formula  system  method  remark  result
bare amorphous HfO2  etch step *Hf + *OH + HCl(g) → *Hf-Cl + H2O(g) (HCl turning OH into H2O; once the site has reacted with 1 HCl), 1.19 nm² cell  HSE06-D3(BJ)//r2SCAN+rVV10  not checked against measurements; a barrierless path may exist; a higher saddle may lie on the way; one patch of a glass that a learned potential made  largest cumulative energy rise from any state to a later one on the reaction and desorption pathway 0.55 eV
fluorinated (-111)-oriented slab of monoclinic ZrO₂ with 18.0 × 10¹⁴ fluorine atoms per cm²  ligand transfer F* + Al(C2H5)3 → C2H5* + AlF(C2H5)2, which hands C2H5 to a top Zr atom (originally bonded to 5 F and 3 O), cell area 1.33 nm²  HSE06-D3(BJ)//r2SCAN+rVV10  r2SCAN+rVV10 missed its lab check on barriers; a higher saddle may lie on the way; a lower path may exist; a more strongly bound state lies off this path; the starting site has a lower form; the surface is metastable, as it has a lower form  largest cumulative energy rise from any state to a later one on the reaction and desorption pathway 1.60 eV
inward transport of atomic hydrogen at the ZrSi₂ (021) facet terminated by silicon  axes c < a < b, the most weakly bound atom of an adsorbed layer of 9.8 H atoms/nm² (6 per cell), with the others left on the surface, from its most stable site up to 2.58 Å deep to that 2.58 to 5.16 Å deep  rev-vdW-DF2  not checked against measurements  E_a (overall, without ZPE) 0.36 eV; ΔZPE‡ -0.03 eV; pre-exponential factor at 300 °C 8.9e+12 s⁻¹
migration of the H atom deeper into Ru at its (10-10) surface  14.4 hydrogen adatoms per square nanometer (10 per cell), all left on the surface but the most weakly bound, which moves from its best surface site to its best buried site no deeper than 2.15 Å  RPBE on rescaled rev-vdW-DF2 geometries  not checked against measurements; the saddle leads to a state with another adatom moved  E_a (overall, without ZPE) 1.13 eV